First-principles data

Task: estimate the hybrid DFT (HSE06) result for Fe incorporated on the La sublattice in A-type La2O3 (charge +2, spin 7/2, about Cs symmetry, nucleus: La with 7 O at 2.33 to 2.71 Å, 5.87 Å from the atom with the most spin, mean of 2 alike) (remark: hardly checked against measurements for such a metal; the isotropic part lacks core polarization).
Answer: eigenvalue of the ¹³⁹La hyperfine interaction tensor with the smallest absolute value -2.28 MHz, intermediate-magnitude principal value of the HFC tensor A(¹³⁹La) -2.30 MHz and largest-magnitude principal value of the HFC tensor A(¹³⁹La) 8.72 MHz